Relaxed structures from a DFT study of the reaction O-SiH(NMe2)2* + H2O → O-Si(NMe2)2(OH)* + H2 (co-reactant's ligand exchange; following O-H* + SiH(NMe2)3 → O-SiH(NMe2)2* + HNMe2; the grafted Si is bonded to one O of the surface) on α-cristobalite SiO2(101) with 4.9 single silanols per nm²

They can include metastable forms, forms that only their symmetry keeps from distorting, and reference structures, such as a clean host or a free molecule. Many lattices were held, and may come from another functional. Learned potentials proposed many of the starting structures, and made any amorphous part.

A slab (4 C, 28 H, 2 N, 65 O and 33 Si atoms), relaxed in r2SCAN+rVV10 with the first 40 atoms held:
132
Lattice="12.8567 0 0 -2.0524 12.6918 0 0 0 27.5" pbc="T T F"
H 7.08 2.814 6
H 3.353 5.987 6
H -0.375 9.16 6
H 8.755 12.333 6
H 1.73 0.184 6.474
H 10.859 3.357 6.474
H 7.132 6.53 6.474
H 3.405 9.703 6.474
O 5.86 1.102 7.332
O 2.133 4.275 7.332
O 11.262 7.448 7.332
O 7.535 10.621 7.332
Si 6.589 2.542 7.355
Si 2.862 5.715 7.355
Si -0.866 8.888 7.355
Si 8.264 12.061 7.355
Si 2.254 0.295 7.843
O 9.267 0.518 7.773
Si 11.383 3.467 7.843
O 5.539 3.691 7.773
Si 7.656 6.64 7.843
O 1.812 6.864 7.773
Si 3.929 9.813 7.843
O 10.941 10.037 7.773
O 0 2.816 7.898
O 9.129 5.989 7.898
O 5.402 9.162 7.898
O 1.675 12.335 7.898
Si 5.232 0.017 8.345
O 2.383 1.84 8.29
Si 1.505 3.19 8.345
O 11.512 5.013 8.29
Si 10.634 6.363 8.345
O 7.785 8.186 8.29
Si 6.907 9.536 8.345
O 4.058 11.358 8.29
O 7.806 2.577 8.414
O 4.078 5.75 8.414
O 0.351 8.923 8.414
O 9.481 12.096 8.414
Si 9.109 1.722 8.849
O 10.409 2.678 8.863
Si 5.378 4.892 8.857
O 6.68 5.848 8.865
Si 1.646 8.066 8.851
O 2.956 9.014 8.869
Si 10.778 11.238 8.852
O -0.773 12.19 8.866
O 5.259 0.633 9.835
O 1.545 3.838 9.82
O 10.681 7.013 9.816
O 6.917 10.138 9.846
O 1.4 7.499 10.344
O 10.552 10.671 10.346
O 8.937 1.157 10.351
O 5.188 4.325 10.36
O 0.135 2.127 11.214
O 9.18 5.359 11.191
Si 9.992 6.761 11.244
Si 4.612 0.375 11.288
Si 0.885 3.562 11.259
Si 6.285 9.931 11.315
O 1.781 11.648 11.284
O 5.471 8.53 11.352
O 3.58 1.579 11.612
O -0.164 4.743 11.598
O 8.985 7.977 11.569
O 5.303 11.171 11.643
Si 9.434 1.4 11.873
Si 5.662 4.522 11.9
Si 1.902 7.657 11.873
Si 11.072 10.849 11.87
O 3.372 7.01 12.016
O -0.314 10.209 12.021
O 10.899 0.775 12.125
O 7.145 3.927 12.131
O 9.554 2.971 12.236
Si 8.689 4.328 12.348
O 5.755 6.084 12.307
O 2.042 9.206 12.32
O -1.647 12.409 12.276
O 5.779 0.424 12.408
Si 12.454 1.111 12.366
O 2.045 3.591 12.387
O 11.143 6.741 12.381
Si 4.88 7.439 12.396
O 7.454 9.925 12.436
Si 1.21 10.598 12.388
Si 3.354 2.709 12.75
Si -0.403 5.865 12.742
O 8.377 0.652 12.831
O 4.63 3.701 12.843
O 0.872 6.857 12.836
Si 8.783 9.057 12.763
O 10.039 10.074 12.844
Si 5.084 12.312 12.775
O -0.17 1.821 13.819
O 8.915 5.045 13.799
O 4.845 8.04 13.907
O 1.362 11.277 13.852
H 9.82 5.002 14.143
H 0.739 1.783 14.155
O 2.993 1.987 14.168
O -0.764 5.134 14.154
H 8.674 7.32 14.165
O 8.557 8.28 14.17
O 4.93 11.652 14.217
H 3.332 1.092 14.304
H -0.435 4.234 14.276
H 5.571 8.553 14.308
H 1.933 10.777 14.479
H 3.463 9.124 14.732
H 5.478 0.761 15.272
O 3.231 9.893 15.285
H 7.239 11.367 15.465
Si 4.524 10.878 15.58
H 7.95 9.817 15.949
N 5.848 9.881 16.016
C 7.151 10.532 16.165
C 5.377 0.554 16.34
H 4.307 0.429 16.574
H 6.452 7.956 16.607
N 4.102 12.075 16.703
H 4.718 8.279 16.79
H 5.734 1.438 16.885
C 5.713 8.717 16.886
H 7.295 10.92 17.185
H 5.884 8.969 17.943
C 4.063 11.781 18.123
H 4.684 10.912 18.351
H 3.043 11.571 18.478
H 4.45 12.63 18.701

A slab (4 C, 28 H, 2 N, 65 O and 33 Si atoms), relaxed in r2SCAN+rVV10 with the first 40 atoms held:
132
Lattice="12.8567 0 0 -2.0524 12.6918 0 0 0 27.5" pbc="T T F"
H 7.08 2.814 6
H 3.353 5.987 6
H -0.375 9.16 6
H 8.755 12.333 6
H 1.73 0.184 6.474
H 10.859 3.357 6.474
H 7.132 6.53 6.474
H 3.405 9.703 6.474
O 5.86 1.102 7.332
O 2.133 4.275 7.332
O 11.262 7.448 7.332
O 7.535 10.621 7.332
Si 6.589 2.542 7.355
Si 2.862 5.715 7.355
Si -0.866 8.888 7.355
Si 8.264 12.061 7.355
Si 2.254 0.295 7.843
O 9.267 0.518 7.773
Si 11.383 3.467 7.843
O 5.539 3.691 7.773
Si 7.656 6.64 7.843
O 1.812 6.864 7.773
Si 3.929 9.813 7.843
O 10.941 10.037 7.773
O 0 2.816 7.898
O 9.129 5.989 7.898
O 5.402 9.162 7.898
O 1.675 12.335 7.898
Si 5.232 0.017 8.345
O 2.383 1.84 8.29
Si 1.505 3.19 8.345
O 11.512 5.013 8.29
Si 10.634 6.363 8.345
O 7.785 8.186 8.29
Si 6.907 9.536 8.345
O 4.058 11.358 8.29
O 7.806 2.577 8.414
O 4.078 5.75 8.414
O 0.351 8.923 8.414
O 9.481 12.096 8.414
Si 9.109 1.723 8.849
O 10.41 2.678 8.864
Si 5.377 4.892 8.857
O 6.681 5.847 8.865
Si 1.645 8.065 8.851
O 2.955 9.014 8.868
Si 10.778 11.238 8.851
O -0.773 12.19 8.866
O 5.268 0.635 9.833
O 1.547 3.834 9.822
O 10.691 7.012 9.814
O 6.905 10.133 9.852
O 1.396 7.497 10.342
O 10.543 10.669 10.343
O 8.939 1.16 10.353
O 5.187 4.327 10.361
O 0.145 2.117 11.217
O 9.196 5.347 11.182
Si 10.004 6.751 11.241
Si 4.62 0.367 11.283
Si 0.895 3.552 11.264
Si 6.3 9.914 11.333
O 1.801 11.634 11.266
O 5.486 8.514 11.377
O 3.584 1.563 11.611
O -0.153 4.73 11.61
O 8.993 7.963 11.56
O 5.316 11.146 11.696
Si 9.444 1.4 11.873
Si 5.666 4.514 11.901
Si 1.91 7.649 11.867
Si 11.081 10.839 11.861
O 3.378 6.997 11.994
O -0.304 10.197 11.984
O 10.907 0.768 12.121
O 7.153 3.92 12.116
O 9.564 2.968 12.246
Si 8.694 4.324 12.341
O 5.757 6.07 12.326
O 2.052 9.198 12.318
O -1.638 12.397 12.273
O 5.787 0.416 12.403
Si 12.464 1.099 12.366
O 2.057 3.575 12.391
O 11.152 6.732 12.379
Si 4.878 7.426 12.415
O 7.482 9.909 12.439
Si 1.216 10.588 12.367
Si -0.393 5.861 12.747
O 8.388 0.655 12.837
Si 3.366 2.692 12.753
O 4.643 3.682 12.842
O 0.883 6.852 12.836
Si 8.81 9.036 12.763
O 10.063 10.057 12.843
Si 5.092 12.318 12.791
O -0.165 1.801 13.822
O 8.905 5.052 13.791
O 1.341 11.279 13.829
O 4.813 8.009 13.923
H 9.811 5.024 14.136
H 8.645 7.28 14.13
H 0.742 1.758 14.163
O 3.016 1.964 14.17
O -0.755 5.14 14.163
O 8.627 8.247 14.168
H 3.35 1.066 14.292
H -0.421 4.243 14.294
O 4.938 11.721 14.267
H 5.485 8.577 14.386
H 1.902 10.78 14.463
H 3.437 9.071 14.711
H 7.297 11.109 15.084
O 3.2 9.86 15.237
Si 4.498 10.823 15.535
N 5.845 9.752 15.803
C 7.136 10.445 15.935
H 7.042 0.875 15.964
H 7.943 9.711 15.952
H 6.484 8.008 16.787
H 4.729 8.245 16.777
N 4.028 11.881 16.77
C 6.548 0.56 16.884
C 5.689 8.757 16.87
H 7.185 11.04 16.86
H 5.704 1.239 17.067
H 7.259 0.679 17.714
H 2.98 10.39 17.816
H 5.752 9.207 17.872
C 3.37 11.398 17.971
H 2.525 12.048 18.232
H 4.052 11.378 18.834

A slab (4 C, 28 H, 2 N, 65 O and 33 Si atoms), relaxed in r2SCAN+rVV10 with the first 40 atoms held:
132
Lattice="12.8567 0 0 -2.0524 12.6918 0 0 0 27.5" pbc="T T F"
H 7.08 2.814 6
H 3.353 5.987 6
H -0.375 9.16 6
H 8.755 12.333 6
H 1.73 0.184 6.474
H 10.859 3.357 6.474
H 7.132 6.53 6.474
H 3.405 9.703 6.474
O 5.86 1.102 7.332
O 2.133 4.275 7.332
O 11.262 7.448 7.332
O 7.535 10.621 7.332
Si 6.589 2.542 7.355
Si 2.862 5.715 7.355
Si -0.866 8.888 7.355
Si 8.264 12.061 7.355
Si 2.254 0.295 7.843
O 9.267 0.518 7.773
Si 11.383 3.467 7.843
O 5.539 3.691 7.773
Si 7.656 6.64 7.843
O 1.812 6.864 7.773
Si 3.929 9.813 7.843
O 10.941 10.037 7.773
O 0 2.816 7.898
O 9.129 5.989 7.898
O 5.402 9.162 7.898
O 1.675 12.335 7.898
Si 5.232 0.017 8.345
O 2.383 1.84 8.29
Si 1.505 3.19 8.345
O 11.512 5.013 8.29
Si 10.634 6.363 8.345
O 7.785 8.186 8.29
Si 6.907 9.536 8.345
O 4.058 11.358 8.29
O 7.806 2.577 8.414
O 4.078 5.75 8.414
O 0.351 8.923 8.414
O 9.481 12.096 8.414
Si 9.107 1.721 8.849
O 10.407 2.679 8.864
Si 5.376 4.885 8.851
O 6.676 5.848 8.867
Si 1.653 8.069 8.867
O 2.959 9.019 8.863
Si 10.777 11.238 8.852
O -0.774 12.19 8.866
O 5.278 0.649 9.825
O 1.52 3.846 9.816
O 10.658 7.007 9.822
O 6.9 10.169 9.83
O 8.93 1.15 10.349
O 5.179 4.245 10.323
O 10.536 10.672 10.346
O 1.487 7.561 10.398
O 0.044 2.196 11.229
O 9.123 5.398 11.223
O 1.748 11.674 11.221
Si 4.575 0.401 11.251
Si 0.838 3.609 11.253
Si 9.955 6.789 11.252
O 5.436 8.567 11.316
Si 6.237 9.978 11.285
O 3.545 1.619 11.524
O -0.168 4.829 11.581
O 8.962 8.022 11.565
O 5.246 11.21 11.608
Si 9.39 1.41 11.88
Si 5.627 4.48 11.861
Si 11.038 10.888 11.872
Si 1.901 7.781 11.958
O 5.716 6.064 12.137
O -0.351 10.265 12.054
O 10.847 0.789 12.175
O 9.52 2.986 12.213
O 7.109 3.913 12.154
O -1.696 12.457 12.241
O 3.37 7.17 12.255
O 5.709 0.443 12.41
Si 12.402 1.153 12.377
O 2.005 3.617 12.374
Si 8.65 4.337 12.36
O 11.098 6.781 12.397
Si 4.946 7.453 12.388
O 1.992 9.332 12.4
O 7.413 9.999 12.395
Si 1.159 10.723 12.414
Si 3.304 2.706 12.702
Si -0.42 5.935 12.741
Si 8.726 9.124 12.731
O 8.307 0.679 12.829
O 4.581 3.7 12.826
O 10.001 10.11 12.849
Si 5.019 12.33 12.76
O 0.83 6.953 12.852
O -0.19 1.841 13.833
O 8.887 5.014 13.827
O 1.198 11.582 13.777
O 5.316 7.95 13.901
H 3.087 0.933 14.026
H 0.733 1.814 14.133
O 2.939 1.896 14.07
O -0.77 5.183 14.145
H 6.258 8.077 14.106
O 8.351 8.356 14.126
H 9.8 4.973 14.15
O 4.878 11.633 14.193
H -0.409 4.298 14.277
H 8.75 7.489 14.274
H 1.892 11.608 14.538
H 4.196 8.798 14.872
H 5.661 1.036 15.28
O 3.604 9.456 15.287
Si 4.236 10.925 15.507
N 2.799 11.864 15.866
H 6.459 12.602 15.902
C 5.113 0.595 16.116
H 4.17 1.138 16.218
H 1.734 10.258 16.714
N 5.467 10.917 16.674
H 7.513 11.42 16.69
C 6.528 11.905 16.738
C 1.941 11.308 16.922
H 0.993 11.854 16.945
H 5.695 0.744 17.037
H 4.73 9.201 17.632
H 6.488 9.41 17.734
C 5.525 9.94 17.746
H 6.487 12.48 17.674
H 2.407 11.392 17.915
H 5.42 10.414 18.732

A slab (4 C, 28 H, 2 N, 65 O and 33 Si atoms), relaxed in r2SCAN+rVV10 with the first 40 atoms held:
132
Lattice="12.8567 0 0 -2.0524 12.6918 0 0 0 27.5" pbc="T T F"
H 7.08 2.814 6
H 3.353 5.987 6
H -0.375 9.16 6
H 8.755 12.333 6
H 1.73 0.184 6.474
H 10.859 3.357 6.474
H 7.132 6.53 6.474
H 3.405 9.703 6.474
O 5.86 1.102 7.332
O 2.133 4.275 7.332
O 11.262 7.448 7.332
O 7.535 10.621 7.332
Si 6.589 2.542 7.355
Si 2.862 5.715 7.355
Si -0.866 8.888 7.355
Si 8.264 12.061 7.355
Si 2.254 0.294 7.843
O 9.266 0.518 7.774
Si 11.383 3.467 7.843
O 5.539 3.691 7.774
Si 7.656 6.64 7.843
O 1.812 6.864 7.774
Si 3.929 9.813 7.843
O 10.942 10.037 7.774
O 0 2.816 7.898
O 9.129 5.989 7.898
O 5.402 9.162 7.898
O 1.675 12.335 7.898
Si 5.232 0.017 8.345
O 2.383 1.84 8.29
Si 1.505 3.19 8.345
O 11.512 5.013 8.29
Si 10.634 6.363 8.345
O 7.785 8.186 8.29
Si 6.907 9.536 8.345
O 4.058 11.358 8.29
O 7.806 2.577 8.414
O 4.078 5.75 8.414
O 0.351 8.923 8.414
O 9.48 12.096 8.414
Si 9.11 1.723 8.846
Si 1.643 8.064 8.847
O 10.409 2.68 8.864
Si 5.378 4.89 8.856
O 6.678 5.852 8.866
O 2.956 9.011 8.871
Si 10.784 11.238 8.855
O -0.772 12.196 8.867
O 5.272 0.639 9.832
O 1.562 3.847 9.816
O 10.647 7.031 9.818
O 6.887 10.133 9.848
O 8.957 1.141 10.343
O 5.211 4.283 10.345
O 1.349 7.49 10.325
O 10.617 10.665 10.359
O 0.165 2.132 11.204
O 9.209 5.386 11.242
Si 4.654 0.381 11.296
Si 0.915 3.566 11.259
Si 10.023 6.783 11.281
Si 6.314 9.959 11.348
O 1.879 11.626 11.316
O 5.542 8.551 11.501
O 3.593 1.556 11.625
O -0.137 4.737 11.609
O 9.023 7.983 11.697
O 5.321 11.189 11.691
Si 9.49 1.404 11.849
O 3.425 6.941 11.79
Si 1.961 7.611 11.816
Si 5.706 4.49 11.876
Si -1.689 10.864 11.874
O 10.946 0.757 12.102
O 7.189 3.888 12.111
O -0.221 10.233 12.071
O 9.623 2.975 12.188
O 5.808 6.054 12.248
O 2.133 9.155 12.266
O -1.572 12.429 12.258
O 5.829 0.48 12.404
Si 12.497 1.11 12.353
O 2.077 3.586 12.385
Si 8.725 4.309 12.356
O 11.218 6.769 12.373
Si 4.87 7.367 12.391
O 7.555 10.064 12.384
Si 1.329 10.55 12.405
Si 3.387 2.707 12.748
Si -0.344 5.875 12.743
O 8.435 0.686 12.834
O 4.673 3.681 12.83
O 0.963 6.826 12.828
Si 8.831 9.16 12.791
Si 5.126 12.366 12.786
O 10.139 10.104 12.866
O -0.144 1.808 13.814
O 8.935 4.951 13.841
O 4.636 7.76 13.923
O 1.525 11.17 13.893
H 0.768 1.782 14.144
O 3.027 2.001 14.178
H 9.851 4.96 14.157
O -0.719 5.168 14.165
H 3.411 1.13 14.334
H -0.37 4.28 14.311
O 8.484 8.56 14.269
O 4.96 11.776 14.262
H 8.623 7.617 14.411
H 5.177 8.398 14.437
H 2.254 10.842 14.462
H 6.766 9.523 15.245
H 8.568 0.713 15.423
O 5.817 9.534 15.44
Si 5.026 10.969 15.659
H 3.595 8.428 16.011
N 3.421 10.531 16.113
H 1.966 9.031 16.324
H 2.93 12.559 16.45
C 8.635 0.461 16.482
C 3.028 9.19 16.542
H 1.578 11.423 16.611
H 9.693 0.284 16.725
C 2.647 11.565 16.804
N 5.767 11.991 16.786
H 8.301 1.332 17.063
H 3.17 9.051 17.625
H 2.803 11.536 17.893
C 5.812 11.601 18.182
H 5.181 10.724 18.358
H 6.833 11.347 18.503
H 5.451 12.412 18.828

A slab (4 C, 28 H, 2 N, 65 O and 33 Si atoms), relaxed in r2SCAN+rVV10 with the first 40 atoms held:
132
Lattice="12.8567 0 0 -2.0524 12.6918 0 0 0 27.5" pbc="T T F"
H 7.08 2.814 6
H 3.353 5.987 6
H -0.375 9.16 6
H 8.755 12.333 6
H 1.73 0.184 6.474
H 10.859 3.357 6.474
H 7.132 6.53 6.474
H 3.405 9.703 6.474
O 5.86 1.102 7.332
O 2.133 4.275 7.332
O 11.262 7.448 7.332
O 7.535 10.621 7.332
Si 6.589 2.542 7.355
Si 2.862 5.715 7.355
Si -0.866 8.888 7.355
Si 8.264 12.061 7.355
Si 2.254 0.294 7.843
O 9.266 0.518 7.774
Si 11.383 3.467 7.843
O 5.539 3.691 7.774
Si 7.656 6.64 7.843
O 1.812 6.864 7.774
Si 3.929 9.813 7.843
O 10.942 10.037 7.774
O 0 2.816 7.898
O 9.129 5.989 7.898
O 5.402 9.162 7.898
O 1.675 12.335 7.898
Si 5.232 0.017 8.345
O 2.383 1.84 8.29
Si 1.505 3.19 8.345
O 11.512 5.013 8.29
Si 10.634 6.363 8.345
O 7.785 8.186 8.29
Si 6.907 9.536 8.345
O 4.058 11.358 8.29
O 7.806 2.577 8.414
O 4.078 5.75 8.414
O 0.351 8.923 8.414
O 9.48 12.096 8.414
Si 9.11 1.723 8.846
Si 1.643 8.065 8.849
O 10.41 2.68 8.865
Si 5.377 4.89 8.856
O 6.678 5.85 8.866
O 2.956 9.011 8.87
Si 10.783 11.238 8.854
O -0.773 12.195 8.867
O 5.273 0.643 9.829
O 1.559 3.845 9.817
O 10.65 7.027 9.818
O 6.891 10.125 9.851
O 8.954 1.148 10.346
O 5.204 4.282 10.343
O 1.354 7.502 10.333
O 10.607 10.669 10.359
O 0.153 2.133 11.203
O 9.198 5.385 11.233
Si 4.645 0.374 11.286
Si 0.909 3.564 11.259
Si 10.015 6.781 11.276
Si 6.312 9.954 11.348
O 1.875 11.617 11.291
O 5.533 8.55 11.504
O 3.579 1.545 11.615
O -0.14 4.737 11.61
O 9.016 7.985 11.678
O 5.323 11.192 11.675
O 3.415 6.953 11.822
Si 1.95 7.622 11.831
Si 9.479 1.409 11.855
Si 5.695 4.484 11.876
Si -1.703 10.866 11.875
O 10.935 0.764 12.112
O 7.179 3.886 12.11
O -0.232 10.238 12.063
O 9.613 2.98 12.2
O 5.795 6.047 12.249
O 2.117 9.164 12.296
O -1.587 12.43 12.265
O 5.817 0.472 12.398
Si 12.488 1.115 12.356
O 2.071 3.576 12.386
Si 8.713 4.315 12.353
O 11.202 6.761 12.376
Si 4.87 7.368 12.403
O 7.545 10.052 12.395
Si 1.315 10.565 12.4
Si 3.379 2.691 12.744
Si -0.354 5.873 12.745
O 8.419 0.689 12.835
O 4.664 3.667 12.827
O 0.945 6.833 12.833
Si 8.826 9.147 12.79
Si 5.117 12.362 12.774
O 10.129 10.099 12.865
O -0.146 1.819 13.814
O 8.919 4.971 13.833
O 4.666 7.753 13.942
O 1.5 11.231 13.869
H 0.766 1.791 14.142
O 3.027 1.969 14.168
H 9.834 4.978 14.152
O -0.723 5.159 14.165
O 4.949 11.75 14.24
H 3.36 1.069 14.279
H -0.396 4.259 14.289
O 8.503 8.519 14.26
H 8.614 7.567 14.367
H 5.187 8.397 14.463
H 2.22 10.918 14.467
H 6.683 9.576 15.387
H 8.309 0.833 15.46
O 5.728 9.553 15.537
Si 4.922 10.991 15.662
H 3.387 8.475 15.756
N 3.29 10.568 16.044
H 1.782 9.109 16.134
C 2.851 9.207 16.357
C 8.29 0.627 16.53
H 1.463 11.486 16.554
H 2.865 12.573 16.565
C 2.527 11.562 16.804
N 5.614 12.037 16.796
H 9.326 0.643 16.897
H 7.747 1.443 17.029
H 2.994 8.97 17.422
H 2.631 11.415 17.889
C 5.605 11.673 18.199
H 5.126 10.7 18.343
H 6.625 11.604 18.602
H 5.057 12.412 18.801
